{"compound": "trigonal TlCdRhBr6", "space_group": "P312", "method": "HSE06", "computed bandgap energy [eV]": 2.75}
{"compound": "MgScIrPb", "space_group": "F-43m", "method": "MS0", "remark": "doubtful: the gap is so narrow that the bands may be crossed or inverted", "computed bandgap energy [eV]": 0.13}
{"compound": "monoclinic K2HgBr3Cl", "space_group": "Cm", "method": "PBEsol", "computed bandgap energy [eV]": 1.88}
{"compound": "tetragonal WPtAl", "space_group": "P4/nmm", "method": "HISS+SOC", "computed bandgap energy [eV]": 0.00}
{"compound": "scheelite SrWO4", "space_group": "I41/a", "method": "HSE06", "computed bandgap energy [eV]": 6.09}
{"compound": "CaMg5P4", "space_group": "P-3m1", "method": "LDA", "computed bandgap energy [eV]": 1.16}
{"compound": "wurtzite BP", "system": "ε_biax = -2% in the (0001) plane", "method": "HSE06", "computed bandgap energy [eV]": 1.50, "lab value": "unstrained BP (adamantine, F-43m): band gap 2.0 eV (300 K)"}
{"compound": "tetragonal RbLiCl2", "space_group": "P4/nmm", "system": "+1.6% [001] uniaxial strain", "method": "LDA", "computed bandgap energy [eV]": 4.41}